We ran r2SCAN+rVV10 on a 6-atom Ta cluster on monolayer MoS2 (unreacted with the surface) (remark: this method missed its lab check; rests on an intact structure that is metastable against reacting with the surface) and found that its energy of the heaped or upright form less the flat-lying form is -2.63 eV.
When a supported cluster of 3 aluminum atoms on bare β-Si$_{3}$N$_{4}$(0001) (adsorption only, no surface reaction) is calculated with DFT-PBEsol (remark: the same calculation in r2SCAN+rVV10 missed its lab check; the surface is metastable, as it has a lower form), the energy of the heaped or upright form less the flat-lying form is 2.70 eV.
When a 4-atom Ni cluster on monolayer 1T-HfS2 (unreacted with the surface) is calculated with DFT-PBEsol (remark: the same calculation in r2SCAN+rVV10 missed its lab check), the energy of the heaped or upright form less the flat-lying form is 2.91 eV.
When the Rh_4 cluster supported on bare rutile TiO$_{2}$(110) (adsorption only, no surface reaction) is calculated with DFT-PBEsol (remark: the same calculation in r2SCAN+rVV10 missed its lab check; depends on the slab's thickness), the energy of the heaped or upright form less the flat-lying form is -0.16 eV.
We ran DFT-PBEsol on a 6-atom rhodium nucleus on the graphene surface (adsorption only, no surface reaction) (remark: the same calculation in r2SCAN+rVV10 missed its lab check) and found that its energy of the heaped or upright form less the flat-lying form is -0.61 eV.
We ran DFT-PBEsol on the clean TaC(100) surface with an adsorbed Cu_6 cluster (adsorption only, no surface reaction) (remark: the same calculation in r2SCAN+rVV10 missed its lab check) and found that its energy of the heaped or upright form less the flat-lying form is -0.17 eV.
We ran RPBE on Al3/Cu(100) (adsorption only, no surface reaction) (remark: the same calculation in r2SCAN+rVV10 missed its lab check) and found that its energy of the heaped or upright form less the flat-lying form is 1.16 eV.
When Rh5/Ru(0001) (adsorption only, no surface reaction) is calculated with r2SCAN+rVV10 (remark: this method missed its lab check; the program warned about an electronic state), the energy of the heaped or upright form less the flat-lying form is 1.63 eV.
We ran rev-vdW-DF2 on a 6-atom Cu cluster on Si(111), with one H on each top Si atom (unreacted with the surface) (remark: the same calculation in r2SCAN+rVV10 missed its lab check; a larger cell may hold a lower, longer shape; rests on an intact structure that is metastable against reacting with the surface) and found that its energy of the heaped or upright form less the flat-lying form is -0.14 eV.
We ran r2SCAN+rVV10 on a 2-atom Au cluster on bare WC(0001), ending in W (unreacted with the surface) (remark: this method missed its lab check) and found that its energy of the heaped or upright form less the flat-lying form is 1.91 eV.
When a 2-atom Co cluster on bare MgO(100) (unreacted with the surface) is calculated with DFT-PBEsol (remark: the same calculation in r2SCAN+rVV10 missed its lab check), the energy of the heaped or upright form less the flat-lying form is 0.43 eV.
We ran rev-vdW-DF2 on 5 Sn atoms clustered on an α-cristobalite SiO$_{2}$(101) surface having 4.9 single surface hydroxyls (one OH per Si) per nm² (adsorption only, no surface reaction) (remark: the same calculation in r2SCAN+rVV10 missed its lab check; the flat form isn't level) and found that its energy of the heaped or upright form less the flat-lying form is -0.42 eV.